Calculated properties

When initially bare Si0.5Ge0.5(100), with buckled dimers (p(2×2)), after adsorbing 6.5 F per nm² (1.23 nm² cell) is calculated with rev-vdW-DF2//r2SCAN+rVV10 (remark: a rebuilt layer, which a real surface needn't reach; one random arrangement of the alloy; r2SCAN+rVV10 missed its lab check on level shifts), the shift of the vacuum level from the unmodified surface (against the potential deep in the slab) is 0.96 eV.
We ran HSE06//r2SCAN+rVV10 on Ge(110) whose top Ge atoms each carry one H, after 8.8 O per nm² have adsorbed (simulation cell with a 1.36 nm² cross-section parallel to the surface) (remark: r2SCAN+rVV10 missed its lab check on level shifts) and found that its shift of the vacuum level from the unmodified surface (against the potential deep in the slab) is 1.55 eV.
We ran r2SCAN+rVV10 on AlN(0001) with 75% of the surface Al atoms terminated by NH2 and 25% by NH3, after adsorption of 2.0 HF/nm² (simulation cell with a 1.00 nm² cross-section parallel to the surface) (remark: the polar slab has an unscreened field) and found that its shift of the vacuum level from the unmodified surface (against the potential deep in the slab) is 0.00 eV.
We ran HSE06//r2SCAN+rVV10 on H-terminated diamond(100)-(2×1), one H per dimer atom, after adsorption of 4.0 HCl per nm² (simulation cell with a 1.01 nm² cross-section parallel to the surface) (remark: a rebuilt layer, which a real surface needn't reach; r2SCAN+rVV10 missed its lab check on level shifts) and found that its shift of the vacuum level from the unmodified surface (against the potential deep in the slab) is 0.75 eV.
We ran HSE06//r2SCAN+rVV10 on fluorinated m-HfO2(001), with 7.6 bridging F per nm², after adsorbing 1.9 HF per nm² (simulation cell with a 1.05 nm² cross-section parallel to the surface) (remark: the starting surface has a lower form) and found that its shift of the vacuum level from the unmodified surface (against the potential deep in the slab) is 0.20 eV.
When a slab of GaN(0001) passivated with NH2 on ¾ of its uppermost Ga atoms and NH3 on the remaining ¼, after one-for-one replacement of NH2 by Br to a coverage of 1.0 Br/nm² (simulation cell with a 1.05 nm² cross-section parallel to the surface) is calculated with HSE06//r2SCAN+rVV10 (remark: the polar slab has an unscreened field), the shift of the vacuum level from the unmodified surface (against the potential deep in the slab) is 0.35 eV.
We ran RPBE//r2SCAN+rVV10 on initially bare m-WO3(001) after substitution of 3.7 O/nm² by 2 F per O removed (simulation cell with a 1.08 nm² cross-section parallel to the surface) (remark: a rebuilt layer, which a real surface needn't reach) and found that its shift of the vacuum level from the unmodified surface (against the potential deep in the slab) is 1.07 eV.
We ran HSE06//r2SCAN+rVV10 on 4H-SiC(0001), with one H on each top Si atom, after adsorbing 6.1 HCl per nm² (0.98 nm² cell) (remark: a rebuilt layer, which a real surface needn't reach; on the hexagonally stacked one of this polytype's two terraces; r2SCAN+rVV10 missed its lab check on level shifts) and found that its shift of the vacuum level from the unmodified surface (against the potential deep in the slab) is 0.57 eV.
We ran r2SCAN+rVV10 on initially bare rutile GeO2(110), after replacing 5.6 O per nm² by S (simulation cell with a 1.07 nm² cross-section parallel to the surface) (remark: a rebuilt layer, which a real surface needn't reach; sensitive to the slab's thickness) and found that its shift of the vacuum level from the unmodified surface (against the potential deep in the slab) is -0.18 eV.
We ran HSE06//r2SCAN+rVV10 on the clean (110) surface of GaAs following HBr adsorption to a coverage of 2.2 molecules/nm² (simulation cell with a 1.35 nm² cross-section parallel to the surface) (remark: r2SCAN+rVV10 missed its lab check on level shifts) and found that its shift of the vacuum level from the unmodified surface (against the potential deep in the slab) is 0.66 eV.
We ran HSE06//r2SCAN+rVV10 on F-terminated Si(111) (one F per top Si atom) with 6.9 F per nm² additionally adsorbed (simulation cell with a 1.15 nm² cross-section parallel to the surface) (remark: a rebuilt layer, which a real surface needn't reach; r2SCAN+rVV10 missed its lab check on level shifts) and found that its shift of the vacuum level from the unmodified surface (against the potential deep in the slab) is -0.11 eV.